DFT results

* gaseous Co(OAc)3⁺, cation of: tris(acetato)cobalt: ωB97M-V//ωB97X-D3(BJ) spin multiplicity of the lowest electronic state 2